Compound; System; Method; Remark; Binding energy E_b of the aluminum 2p3/2 level with respect to the vacuum level of the surface without adsorbates (calibrated to one measured line) [eV]
bare α-Al2O3(0001); "surface Al atom (bonded to 3 O, and to Cl of the adsorbate; 0.5 Å above the adsorbate-free surface's top heavy atom; one of 2 alike) beside the adsorbed product of the step HfCl3* → HfCl2* + Cl* (earlier: HfCl4 dissociates at its bond to Cl), coverage 0.73 per nm²"; HSE06 ΔSCF on r²SCAN+rVV10 geometries; "its lab check passed, but had no case like this; its calibration, in a metal, may not carry over; the product may have lower forms"; 77.91